First-principles data

crystal; symmetry; case; functional; vacuum work function [eV]
Ni₃AgSn₃; Cm; (010) slab, 6.1 Å film; WC; 4.29
CaCuBi; -; (110) film, about 9 Å thick, with Sr for the outermost Ca; PBEsol+D3(BJ); 2.74
Hf₂Mo₃Si₄; P2₁/c; (010) slab, 10.0 Å film; hybrid DFT (HSE06); 3.70
Ba₂YS₃; -; (010) film, about 13 Å thick (on the ordered crystal's own axes), with Te for the outermost S; hybrid DFT (HSE06); 3.16
RuCo₃; P3̄m1; (101̄0) slab, 4.4 Å film; DFT (PBEsol); 4.92
PdAg3; -; (100) film, about 12 Å thick ({0001} on the underlying hexagonal axes), with Zn for the outermost Ag; hybrid DFT (HSE06); 4.44
ScCo₄Sn₂Ge₄; I4̄2m; (001) slab, 8.3 Å film; DFT (PBEsol); 4.84
Fe₅AlSi₄; P4/mmm; (101) slab, 10.8 Å film; DFT (LDA); 4.38
NiAg₂Cu₄; R3m; (112̄0) slab, 6.6 Å film; DFT (PBEsol); 4.42
MgCN₂; R3̄m; (101̄0) slab, 6.6 Å film; DFT (LDA); 4.88
NbIr; -; (101) film, about 9 Å thick; DFT (r2SCAN); 4.62
La₄YGa₅; P4/mmm; (101) slab, 3.6 Å film; DFT (LDA); 3.26